Calculated properties

| Formula | Symmetry | Case | Functional | Result |
|---|---|---|---|---|
| C$_{2}$H$_{8}$Br$_{3}$CdN | P2$_{1}$/c | - | r²SCAN+rVV10 | N-site V$_{zz}$ -1.19 ×10²¹ V/m²; quadrupole asymmetry parameter for nitrogen 0.99; absolute value of the nuclear quadrupole coupling constant of nitrogen 0.587 MHz; highest N NQR frequency 0.585 MHz; Cd-site V$_{zz}$ 3.55 ×10²¹ V/m²; quadrupole asymmetry parameter for cadmium 0.35 |
| CsTlZrCl6 | P-31c | - | r²SCAN+rVV10 | Cs-site V$_{zz}$ 4.52 ×10²¹ V/m²; quadrupole asymmetry parameter for cesium 0.00; absolute value of the nuclear quadrupole coupling constant of cesium 0.375 MHz; highest Cs NQR frequency 0.080 MHz; Tl-site V$_{zz}$ 6.18 ×10²¹ V/m²; quadrupole asymmetry parameter for thallium 0.00 |
| cubic DyNi₄Cd | F4̄3m, cubic | - | r2SCAN | mean net atomic charge of Dy from Bader analysis 1.49 e; mean net atomic charge of Ni from Bader analysis -0.40 e; mean net atomic charge of Cd from Bader analysis 0.09 e |
| krausite (KFe(SO$_{4}$)$_{2}$·H$_{2}$O) | - | - | r²SCAN+U | largest spin magnetic moment in an atom-centered sphere 4.04 Bohr magnetons |
| Zr$_{4}$Ru$_{7}$P$_{6}$ | Im$\bar{3}$m | - | r2SCAN | Zr 4d PDOS at E$_{F}$ (states/eV/Zr atom) 0.19; Ru 4d PDOS at E$_{F}$ (states/eV/Ru atom) 0.64; P 3p PDOS at E$_{F}$ (states/eV/P atom) 0.059 |
| Y$_{2}$FeIrO$_{7}$ | Imma | Mössbauer signal from 193Ir nuclei | r2SCAN | δ(Ir) relative to metallic Ir -0.11 mm/s |
| KSF5 | Pnma | - | r2SCAN | formation energy from the elements -2.1 eV/atom |
| LiHCO3 | P-1 | - | r²SCAN+rVV10 | formation energy from the elements -1.7 eV/atom |
| V$_{5}$Al$_{3}$ | I4/mmm | - | r2SCAN | formation energy from the elements -0.2 eV/atom |
| LiAgCl$_{2}$ | I$\bar{4}$2d | - | r²SCAN shifted to the HSE06 gap | refractive index perpendicular to the c axis at 589 nm 1.75; refractive index n$_{c}$ at 589 nm 1.74 |
| Y$_{2}$MnGe$_{4}$O$_{12}$ | Cmme | - | r²SCAN+U | hole effective mass along [001] 17 m₀; m$_{h}$* along a 28 m₀ |
| ScCoPdSn | F$\bar{4}$3m | - | r2SCAN | formation energy from the elements -0.6 eV/atom |
| TiFe$_{3}$C | Pm$\bar{3}$m | - | r2SCAN | Ti 3d PDOS at E$_{F}$ (states/eV/Ti atom) 0.37; Fe 3d PDOS at E$_{F}$ (states/eV/Fe atom) 0.58; C 2p PDOS at E$_{F}$ (states/eV/C atom) 0.030 |
| SrCoNiSi$_{2}$ | I$\bar{4}$m2 | - | r2SCAN | largest spin magnetic moment in an atom-centered sphere 0.99 Bohr magnetons |
| K$_{2}$SnS$_{6}$O$_{21}$ | P$\bar{3}$ | Mössbauer signal from 119Sn nuclei | r2SCAN | Sn isomer shift δ (vs. CaSnO$_{3}$ or SnO$_{2}$) -0.13 mm/s; Mössbauer quadrupole splitting of tin -0.44 mm/s; Sn-site V$_{zz}$ 5.29 ×10²¹ V/m²; quadrupole asymmetry parameter for tin 0.00 |
| CsBiCuBr6 | P1 | - | r²SCAN+rVV10 | theoretical VBM–CBM gap 0.6 eV |
| Cs$_{2}$PuI$_{4}$Br$_{2}$ | C2/m | - | r²SCAN+U | magnitude of the spin contribution to the plutonium magnetic moment in the presence of SOC 3.96 Bohr magnetons |
| TlBeGaCl$_{4}$ | P2$_{1}$/m | - | r²SCAN+rVV10 | mean atomic volume 24 A^3/atom |
| Sr$_{2}$OsO$_{5}$(OH) | P1 | - | r2SCAN | formation energy relative to the convex hull 0.0 meV per atom; cohesive energy 5.13 eV/atom; ρ 5.79 g/cc; SOC-corrected formation energy -2.020 eV/atom |
| La$_{5}$Bi$_{3}$Br | P6$_{3}$/mcm | - | r²SCAN+rVV10 | worst-axis resistivity scaling figure of merit ρ$_{0}$ × λ 61.5 ×10⁻¹⁶ Ω m² |
| Sc$_{2}$Ni$_{2}$BiSb | Pm | - | r2SCAN | B/G ratio 1.57; P-wave velocity V$_{P}$ 5.04 km s⁻¹; shear sound velocity 2.96 km s⁻¹; average speed of sound 3.28 km s⁻¹; Debye temperature 364 K; minimum lattice thermal conductivity 0.85 W m⁻¹ K⁻¹ |
| CeB$_{2}$C | R$\bar{3}$m | - | r2SCAN | average interband dielectric loss factor ε″ over the 800–2500 nm band 26 |
| B2 YAu | - | - | r2SCAN | L* 69; redness (a*) 5; colour coordinate b* 11; CIE 1976 a,b chroma 13 |
| Zr$_{4}$PN$_{3}$ | P6$_{3}$/mmc | - | r2SCAN | σ$_{abs}$/V for a small spherical nanoparticle in water at λ = 400–700 nm 30 μm²/μm³; σ$_{abs}$/V for a small spherical nanoparticle in water at λ = 700–1350 nm 3.2 μm²/μm³ |